Simulation summary

* Cu [Fm-3m, #225], ordered alloy formed by replacing 1 out of every 16 Cu atoms with Si, neutral Cu15Si cell of symmetry Im-3m, in tension along [110], other stresses relaxed: PBEsol true tensile stress at 1% strain 1.43 GPa, true tensile stress at 2.5% strain 3.15 GPa, true tensile stress at 5% strain 4.84 GPa, true tensile stress at 6.2% strain 5.18 GPa, true tensile stress at 7% strain 5.24 GPa, true tensile stress at 7.5% strain 5.21 GPa
* hexagonal Hf [P6<sub>3</sub>/mmc, #194], in tension along [10-10], other stresses relaxed: r2SCAN true tensile stress at 1% strain 1.56 GPa, true tensile stress at 2.5% strain 3.72 GPa, true tensile stress at 5% strain 6.91 GPa
* hexagonal VSi<sub>2</sub> [P6<sub>2</sub>22, #180], C40 structure, in tension along [10-10], other stresses relaxed: PBEsol true tensile stress at 15% strain 26.6 GPa, true tensile stress at 16.2% strain 26.7 GPa, true tensile stress at 17.5% strain 26.6 GPa, true tensile stress at 20% strain 25.8 GPa
* cubic SrF<sub>2</sub> [Fm-3m, #225], fluorite-type structure, in tension along [111], other stresses relaxed: RPBE true tensile stress at 1% strain 0.59 GPa, true tensile stress at 2.5% strain 1.40 GPa, true tensile stress at 5% strain 2.47 GPa, true tensile stress at 7.5% strain 3.21 GPa, true tensile stress at 10% strain 3.59 GPa, true tensile stress at 12.5% strain 3.72 GPa